DFT results

Ta in place of one Si atom 4.2 Å below the Si-terminated TaSi2(10-12) surface
functional: RPBE on rescaled rev-vdW-DF2 geometries
remark: the same calculation in rev-vdW-DF2 missed its lab check on pure metals
substitution energy E_sub (Ta on the Si site, elemental solid reference states): 1.78 eV

substitutional P at the Si site 5.1 Å below the Si/Ti-terminated Ti5Si3(0001) surface
functional: rev-vdW-DF2
remark: this method missed its lab check on pure metals
ΔE_sub (P from PH3(g) − 3/2 H2(g), Si to Si(s)): -1.35 eV

ferromagnetic Co(0001) with one Co atom at a depth of 4.0 Å replaced by Zn
functional: RPBE on rescaled rev-vdW-DF2 geometries
remark: the same calculation in rev-vdW-DF2 missed its lab check on pure metals
Zn-on-Co substitutional formation energy E_form with chemical potentials from the elemental solids (Co ferromagnetic): 0.21 eV

substitutional Cu at the Al site 4.1 Å below the Al/Co-terminated CoAl(110) surface
functional: rev-vdW-DF2
remark: this method missed its lab check on pure metals
substitution energy E_sub (Cu on the Al site, elemental solid reference states): 1.80 eV

substitutional O at the Co site 4.3 Å below the Co/Si-terminated CoSi(100) surface, O shifts off the site during geometry optimization
functional: r2SCAN+rVV10 on rescaled rev-vdW-DF2 geometries
remark: the same calculation in rev-vdW-DF2 missed its lab check on pure metals; the slab may have a lower magnetic state; the clean slab may be magnetic
O-for-Co replacement energy (reservoirs: gaseous H2O minus H2, ferromagnetic bulk Co): 3.00 eV

substitutional N at the Al site 4.2 Å below the Al/Ni-terminated NiAl(110) surface, N shifts off the site during geometry optimization
functional: rev-vdW-DF2
remark: this method missed its lab check on pure metals
ΔE_sub (N from NH3(g) − 3/2 H2(g), Al to Al(s)): 4.18 eV

Cl substituting for one Ta atom at a depth of 4.0 Å in Al-terminated Al3Ta(110), Cl shifts off the site during geometry optimization
functional: rev-vdW-DF2
remark: this method missed its lab check on pure metals
E_sub (Cl from HCl(g) − ½H2(g), Ta to Ta(s)): 2.47 eV

Pt substituting for one Al atom at a depth of 2.3 Å in Al-terminated θ-CuAl2(001)
functional: r2SCAN+rVV10 on rescaled rev-vdW-DF2 geometries
remark: the same calculation in rev-vdW-DF2 missed its lab check on pure metals
substitution energy E_sub (Pt on the Al site, elemental solid reference states): -1.17 eV
segregation energy relative to the equivalent site 4.7 Å below the surface (negative if this site is favored): -0.08 eV

substitutional Ir at the Ni site 0.5 Å below the Ni/Si-terminated NiSi(111) surface, b < a < c setting
functional: rev-vdW-DF2
remark: this method missed its lab check on pure metals
Ir-on-Ni substitutional formation energy E_form with chemical potentials from the elemental solids (Ni ferromagnetic): -0.12 eV
segregation energy relative to the equivalent site 4.0 Å below the surface (negative if this site is favored): 0.14 eV

Nb in place of one Ni atom 3.8 Å below the Si-terminated NiSi2(111) surface
functional: RPBE on rescaled rev-vdW-DF2 geometries
remark: the same calculation in rev-vdW-DF2 missed its lab check on pure metals; a whole plane shifted sideways, so it may depend on the slab's size
Nb-on-Ni substitutional formation energy E_form with chemical potentials from the elemental solids (Ni ferromagnetic): 2.30 eV

Br in place of one Rh atom 4.0 Å below the Rh(110) surface
functional: r2SCAN+rVV10 on rescaled rev-vdW-DF2 geometries
remark: the same calculation in rev-vdW-DF2 missed its lab check on pure metals
E_sub (Br from HBr(g) − ½H2(g), Rh to Rh(s)): 3.21 eV
segregation energy relative to the equivalent site 5.2 Å below the surface (negative if this site is favored): -0.05 eV

one S atom in Pd(100) (substitutional site, top surface layer), S shifts off the site during geometry optimization
functional: BEEF-vdW on rescaled rev-vdW-DF2 geometries
remark: the same calculation in rev-vdW-DF2 missed its lab check on pure metals
S_Pd defect formation energy with chemical potentials from gas-phase H2S minus H2 for S and the elemental solid for Pd: -1.18 eV
segregation energy relative to the equivalent site 3.9 Å below the surface (negative if this site is favored): -1.27 eV

Cu in place of one Rh atom 0.2 Å below the Al/Rh-terminated RhAl(110) surface
functional: r2SCAN+rVV10 on rescaled rev-vdW-DF2 geometries
remark: the same calculation in rev-vdW-DF2 missed its lab check on pure metals
substitution energy E_sub (Cu on the Rh site, elemental solid reference states): 1.19 eV
segregation energy relative to the equivalent site 4.3 Å below the surface (negative if this site is favored): -0.95 eV

Co/Si-terminated CoSi2(110) slab with Ru substituted for one of its top-layer Si atoms
functional: RPBE on rescaled rev-vdW-DF2 geometries
remark: the same calculation in rev-vdW-DF2 missed its lab check on pure metals; metastable, as a structure with a displaced host atom lies lower
substitution energy E_sub (Ru on the Si site, elemental solid reference states): 1.17 eV
segregation energy relative to the equivalent site 3.8 Å below the surface (negative if this site is favored): 0.41 eV

Cl in place of one Si atom 3.1 Å below the Ni-terminated δ-Ni2Si(100) surface, axes b < a < c
functional: r2SCAN+rVV10 on rescaled rev-vdW-DF2 geometries
remark: the same calculation in rev-vdW-DF2 missed its lab check on pure metals; the clean slab may be magnetic
E_sub (Cl from HCl(g) − ½H2(g), Si to Si(s)): 4.52 eV

substitutional S impurity at a lattice site 3.7 Å beneath the (110) surface of Cu
functional: r2SCAN+rVV10 on rescaled rev-vdW-DF2 geometries
remark: the same calculation in rev-vdW-DF2 missed its lab check on pure metals
S_Cu defect formation energy with chemical potentials from gas-phase H2S minus H2 for S and the elemental solid for Cu: 0.77 eV

Al on Cu's site in amorphous Cu50Ta50, mean over sites
functional: PBEsol on r2SCAN geometries
remark: not checked against measurements; a learned potential made the glass; only 2 sites gave a value
substitution energy relative to bulk Al and bulk Cu: -0.54 eV

single O-for-Al substitution in the surface plane of RuAl(110) with mixed Al/Ru termination, O shifts off the site during geometry optimization
functional: r2SCAN+rVV10 on rescaled rev-vdW-DF2 geometries
remark: the same calculation in rev-vdW-DF2 missed its lab check on pure metals; the slab may have a lower magnetic state; metastable, as the impurity lies lower away from the site
O_Al defect formation energy with chemical potentials from gas-phase H2O minus H2 for O and the elemental solid for Al: 2.68 eV
segregation energy relative to the equivalent site 4.2 Å below the surface (negative if this site is favored): -2.06 eV

As substituting for one Nb atom at a depth of 3.3 Å in Si-terminated NbSi2(10-12)
functional: r2SCAN+rVV10 on rescaled rev-vdW-DF2 geometries
remark: the same calculation in rev-vdW-DF2 missed its lab check on pure metals; metastable, as a structure with a displaced host atom lies lower
ΔE_sub (As from AsH3(g) − 3/2 H2(g), Nb to Nb(s)): 3.68 eV

substitutional Ta impurity at a lattice site 3.1 Å beneath the (100) surface of W
functional: r2SCAN+rVV10 on rescaled rev-vdW-DF2 geometries
remark: the same calculation in rev-vdW-DF2 missed its lab check on pure metals
substitution energy E_sub (Ta on the W site, elemental solid reference states): -0.47 eV
segregation energy relative to the equivalent site 4.6 Å below the surface (negative if this site is favored): -0.17 eV

Si in place of one Mo atom 3.1 Å below the Si-terminated tetragonal MoSi2(112) surface
functional: RPBE on rescaled rev-vdW-DF2 geometries
remark: the same calculation in rev-vdW-DF2 missed its lab check on pure metals
substitution energy E_sub (Si on the Mo site, elemental solid reference states): 3.32 eV
segregation energy relative to the equivalent site 5.0 Å below the surface (negative if this site is favored): -0.70 eV

substitutional Mo on one Si site 2.7 Å below the Si-terminated IrSi(011) surface, b < a < c setting
functional: r2SCAN+rVV10 on rescaled rev-vdW-DF2 geometries
remark: the same calculation in rev-vdW-DF2 missed its lab check on pure metals; a whole plane shifted sideways, so it may depend on the slab's size
substitution energy E_sub (Mo on the Si site, elemental solid reference states): 2.11 eV

Al on W's site in amorphous W39Si23N38, mean over sites
functional: RPBE on r2SCAN geometries
remark: not checked against measurements; a learned potential made the glass
substitution energy relative to bulk Al and bulk W: -0.42 eV

S_Ru in RuSi(110) (CsCl type, Ru/Si termination, depth 2.2 Å)
functional: BEEF-vdW on rescaled rev-vdW-DF2 geometries
remark: the same calculation in rev-vdW-DF2 missed its lab check on pure metals; metastable, as the impurity lies over 1 eV lower away from the site
S_Ru defect formation energy with chemical potentials from gas-phase H2S minus H2 for S and the elemental solid for Ru: 4.08 eV
segregation energy relative to the equivalent site 4.2 Å below the surface (negative if this site is favored): -0.31 eV

one Si atom in Ir(111) (substitutional site, top surface layer)
functional: r2SCAN+rVV10 on rescaled rev-vdW-DF2 geometries
remark: the same calculation in rev-vdW-DF2 missed its lab check on pure metals
substitution energy E_sub (Si on the Ir site, elemental solid reference states): -1.14 eV
segregation energy relative to the equivalent site 4.4 Å below the surface (negative if this site is favored): -0.85 eV

Cu in place of one Ti atom 4.2 Å below the Al-terminated γ-TiAl(110) surface, indices of the four-atom cell
functional: r2SCAN+rVV10 on rescaled rev-vdW-DF2 geometries
remark: the same calculation in rev-vdW-DF2 missed its lab check on pure metals; the slab may have a lower magnetic state
substitution energy E_sub (Cu on the Ti site, elemental solid reference states): 0.65 eV

substitutional P impurity at a lattice site 4.6 Å beneath the (10-10) surface of Ru
functional: rev-vdW-DF2
remark: this method missed its lab check on pure metals
ΔE_sub (P from PH3(g) − 3/2 H2(g), Ru to Ru(s)): 0.29 eV

Cl in place of one Si atom 4.4 Å below the Si-terminated C54-TiSi2(111) surface, axes a < b < c
functional: RPBE on rescaled rev-vdW-DF2 geometries
remark: the same calculation in rev-vdW-DF2 missed its lab check on pure metals; the clean surface is partly reconstructed
E_sub (Cl from HCl(g) − ½H2(g), Si to Si(s)): 2.68 eV

substitutional platinum impurity on a host site 0.7 Å below the stepped (321) face of molybdenum
functional: rev-vdW-DF2
remark: this method missed its lab check on pure metals
substitution energy E_sub (Pt on the Mo site, elemental solid reference states): -0.70 eV
segregation energy relative to the equivalent site 4.0 Å below the surface (negative if this site is favored): -0.97 eV

Al-terminated Al3Ti(110) slab with one Si atom substituted for Al in its uppermost atomic plane
functional: BEEF-vdW on rescaled rev-vdW-DF2 geometries
remark: the same calculation in rev-vdW-DF2 missed its lab check on pure metals
substitution energy E_sub (Si on the Al site, elemental solid reference states): -0.28 eV
segregation energy relative to the equivalent site 5.4 Å below the surface (negative if this site is favored): -0.14 eV

P_Si in RhSi(011) (MnP type, Si termination, depth 4.2 Å), b < a < c setting
functional: r2SCAN+rVV10 on rescaled rev-vdW-DF2 geometries
remark: the same calculation in rev-vdW-DF2 missed its lab check on pure metals
ΔE_sub (P from PH3(g) − 3/2 H2(g), Si to Si(s)): -0.03 eV

substitutional Cu at the Al site 4.9 Å below the Al/Sc-terminated Al3Sc(111) surface
functional: r2SCAN+rVV10 on rescaled rev-vdW-DF2 geometries
remark: the same calculation in rev-vdW-DF2 missed its lab check on pure metals
substitution energy E_sub (Cu on the Al site, elemental solid reference states): 0.38 eV